Calculated properties

conversion of adsorbed MoO2I2 and adsorbed hydrogen into adsorbed MoO2I and adsorbed HI on Mo(110) by harmonic transition-state theory on RPBE//rev-vdW-DF2 (remark: no saddle, and the path may rise further) => log10 of the site-normalized forward rate constant in s⁻¹ at unit coverages, 200 °C -9.7, log10 of the site-normalized forward rate constant in s⁻¹ at unit coverages, 300 °C -5.6, log10 of the site-normalized forward rate constant in s⁻¹ at unit coverages, 400 °C -2.7